r²SCAN gives W substituting for Cr in Rb3Cr2Cl9 (space group P63/mmc) (1 in 4) (remark: doubtful) a net spin moment of the cell of 6 μB.
GGA-PBEsol gives a nitrogen atom occupying an oxygen lattice site (site 3 of 4) in CuGaW2O8 (copper gallium tungsten oxide) (space group P2) (3.12% N-doped) a net spin moment of the cell of 1 μB and a largest spin moment on one atom of 0.250 μB.
GGA-PBEsol gives Sn substituting for V in NbVO5 (space group Pnma) (1 in 4) (remark: doubtful) a net spin moment of the cell of 0.401 μB and a largest spin moment on one atom of 0.047 μB.
revPBE predicts that a neutral Zn vacancy in CdMgZn2Se2Te2 (space group Cmm2) (32-atom cell) (remark: doubtful) has a net spin moment of the cell of 0.492 μB and a largest spin moment on one atom of 0.033 μB.
GGA-PBEsol gives an indium atom occupying a titanium lattice site in tetragonal SrTiO3 (space group I4/mcm) (1/8 substitution) (remark: doubtful) a net spin moment of the cell of 0.412 μB and a largest spin moment on one atom of 0.024 μB.
r²SCAN gives neutral hydrogen at an interstitial site in Si6GeC5 (space group P31m) (36-atom host supercell) a net spin moment of the cell of 1 μB and a largest spin moment on one atom of 0.153 μB.
GGA-PBEsol gives a tungsten atom occupying a molybdenum lattice site in wolframite-type MnMoO4 (space group P2/c) (1/4 substitution) a net spin moment of the cell of 0.000 μB and a largest spin moment on one atom of 3.683 μB.
PW91 predicts that a neutral hydrogen vacancy defect in Sr2MgH6 (strontium magnesium hydride) (space group P-3m1) (27-atom host supercell) (remark: doubtful) has a net spin moment of the cell of 1 μB.
GGA-PBEsol gives a neutral N vacancy (next to 3 Si) in Zr3Si3N8 (space group R3) (28-atom cell) a net spin moment of the cell of 1 μB and a largest spin moment on one atom of 0.032 μB.
RPBE gives a neutral Si vacancy in Si2N2O (space group Cmc21) (30-atom cell) a net spin moment of the cell of 4 μB and a largest spin moment on one atom of 0.577 μB.
GGA-PBE predicts that neutral fluorine at an interstitial site in wurtzite MgO (space group P63mc) (36-atom host supercell) has a net spin moment of the cell of 0.927 μB and a largest spin moment on one atom of 0.096 μB.
GGA-PBE gives a tungsten atom occupying a vanadium lattice site in HfVO4 (hafnium vanadium oxide) (space group Pmn21) (1/4 substitution) a net spin moment of the cell of 5 μB and a largest spin moment on one atom of 1.272 μB.
GGA-PBE predicts that a neutral arsenic vacancy defect (site 3 of 3) in Al6PAs3Sb2 (space group Cm) (36-atom host supercell) (remark: doubtful) has a net spin moment of the cell of 0.452 μB and a largest spin moment on one atom of 0.025 μB.
LDA predicts that a neutral aluminum vacancy defect (site 5 of 6) in GaAl6P7 (gallium aluminum phosphide) (space group Cm) (42-atom host supercell) (remark: doubtful: the moment doesn't fit the electron count, so bands are partly filled on this k-mesh) has a net spin moment of the cell of 0.561 μB and a largest spin moment on one atom of 0.109 μB.
LDA gives a neutral As vacancy (site 2 of 3) in Ga5P2As3 (space group Cm) (30-atom cell) (remark: doubtful) a net spin moment of the cell of 0.000 μB and a largest spin moment on one atom of 0.000 μB.
GGA-PBE gives a neutral silicon vacancy defect in alpha-quartz SiO2 (27-atom host supercell) a net spin moment of the cell of 4 μB and a largest spin moment on one atom of 0.795 μB.
GGA-PBE gives an iodine atom occupying a tellurium lattice site (site 2 of 3) in a sheet of ordered BiSbSe1.5Te1.5 (1/6 substitution) (remark: doubtful) a net spin moment of the cell of 0.217 μB and a largest spin moment on one atom of 0.011 μB.
LDA predicts that an aluminum atom occupying a tin lattice site (site 1 of 3) in ordered Sn0.5Si0.5C (space group P3m1) (1/9 substitution) (remark: doubtful) has a net spin moment of the cell of 0.141 μB and a largest spin moment on one atom of 0.015 μB.
GGA-PBE predicts that a neutral Te-on-Bi antisite (site 2 of 3) in a sheet of Bi3SbSe2Te4 (20-atom cell) (remark: doubtful: the moment doesn't fit the electron count, so bands are partly filled on this k-mesh) has a net spin moment of the cell of 0.556 μB and a largest spin moment on one atom of 0.088 μB.
GGA-PBE predicts that In substituting for Sn in Ba2Sn (space group Pnma) (1 in 8) (remark: doubtful) has a net spin moment of the cell of 0.000 μB and a largest spin moment on one atom of 0.000 μB.
PBE+D3(BJ) predicts that a neutral In-on-Sb antisite in InSb (space group P3m1) (36-atom cell) (remark: doubtful) has a net spin moment of the cell of 0.235 μB and a largest spin moment on one atom of 0.053 μB.
mBJ predicts that a neutral P-on-Ga antisite (site 2 of 5) in InGa5PAs5 (space group Cm) (36-atom cell) (remark: doubtful) has a net spin moment of the cell of 0.000 μB.
LDA gives a sodium atom occupying a calcium lattice site in Ca2ZnP2 (calcium zinc phosphide) (space group I4/mmm) (1/10 substitution) (remark: doubtful) a net spin moment of the cell of 0.000 μB and a largest spin moment on one atom of 0.000 μB.
GGA-PBEsol predicts that a neutral chromium vacancy defect in spinel CoCr2O4 (space group Fd-3m) (28-atom host supercell) has a net spin moment of the cell of 6 μB and a largest spin moment on one atom of 2.313 μB.
GGA-PBE gives a neutral phosphorus vacancy defect (next to 3 Ag and 6 Ca) in Ca3Ag3AsP2 (space group P3) (27-atom host supercell) (remark: doubtful) a net spin moment of the cell of 0.481 μB and a largest spin moment on one atom of 0.020 μB.
GGA-PBE predicts that a neutral N vacancy (next to 3 Si) in Ge3Si3N8 (space group R3) (28-atom cell) has a net spin moment of the cell of 0.999 μB and a largest spin moment on one atom of 0.095 μB.
LDA predicts that a bromine atom occupying a selenium lattice site (site 6 of 6) in ordered GaTe0.25Se0.75 (space group P3m1) (1/18 substitution) (remark: doubtful) has a net spin moment of the cell of 0.000 μB and a largest spin moment on one atom of 0.000 μB.
LAK predicts that a neutral tellurium antisite on the antimony site in a sheet of Sb2Te3 (35-atom host supercell) (remark: doubtful) has a net spin moment of the cell of 0.500 μB and a largest spin moment on one atom of 0.083 μB.
r²SCAN+rVV10 predicts that a neutral selenium antisite on the molybdenum site (site 1 of 4) in ordered MoS0.25Se1.75 (space group Pm) (24-atom host supercell) (remark: doubtful: the moment doesn't fit the electron count, so bands are partly filled on this k-mesh) has a net spin moment of the cell of 0.625 μB and a largest spin moment on one atom of 0.299 μB.
AM05 predicts that a neutral arsenic vacancy defect (site 5 of 5) in InAl5PAs5 (space group Cm) (36-atom host supercell) (remark: doubtful: the moment doesn't fit the electron count, so bands are partly filled on this k-mesh) has a net spin moment of the cell of 0.850 μB and a largest spin moment on one atom of 0.060 μB.
GGA-PBEsol predicts that Bi substituting for Te (next to 3 Hg and 1 Zn) in Cd2HgZnTe4 (space group P3m1) (1 in 16) (remark: doubtful: the moment doesn't fit the electron count, so bands are partly filled on this k-mesh) has a net spin moment of the cell of 0.559 μB and a largest spin moment on one atom of 0.108 μB.
r²SCAN+rVV10 gives an oxygen atom occupying a chlorine lattice site in β-HfNCl (25% O-doped, at a (0001) biaxial strain of +1.6% (ordered structure's axes)) a net spin moment of the cell of 1 μB and a largest spin moment on one atom of 0.333 μB.